DFT results

Within r²SCAN, La5YAu4Ga2 [I4mm] is found to have a lowest optical phonon at the zone centre (negative if imaginary) of 23.49 cm⁻¹.

Within HSE, Nb2RuNi [P4/mmm] is found to have a lowest optical phonon at the zone centre (negative if imaginary) of 119.3 cm⁻¹.